DFT results

At the SCAN+rVV10 level, ScPd2Co (P4/mmm) shows a magnetic moment of 0.43 μB/atom.
According to r²SCAN, FeTlO3 (R-3) (+1.5% shear strain between [1-100] and [11-20]) has a magnetic moment of 0.00 μB/atom.